DFT results

formula  space group  method  remark  formation energy [eV per atom]
monoclinic Hf2SSeTe2  Cm, monoclinic  rev-vdW-DF2  doubtful: it includes the strain energy of another functional's geometry  -1.21
tetragonal CdPbSeS  I-4m2, tetragonal  LDA  -  -0.49